Formula	Symmetry	Case	Functional	Remark	Result
CuSnSbSe3	P21/m	electrons	r²SCAN + spin-orbit coupling	The undoped crystal's own electrons and holes change the coefficient by 10 μV/K or more up to 10¹⁹ per cm³ at 600 K and up to 10²⁰ at 900 K, and the second set's often at heavier doping and lower temperature too. Those values hang on the gap, and on giving electrons and holes the same relaxation time. r2SCAN usually makes a gap too narrow. HSE06 gives these bands a gap of 0.66 eV	thermopower at 600 K for a doping level of 1e+18 cm⁻³ -122 μV/K; thermopower at 600 K for a doping level of 1e+19 cm⁻³ -402 μV/K; thermopower at 600 K for a doping level of 1e+20 cm⁻³ -252 μV/K; thermopower at 600 K for a doping level of 1e+21 cm⁻³ -89 μV/K
BaMn2O3	Immm	at 300 K	r²SCAN+U	-	frequency ω at which the normalized cumulative κ_L of 100 nm grains reaches 50% 88 1/cm; frequency ω at which the normalized cumulative κ_L of 100 nm grains reaches 90% 300 1/cm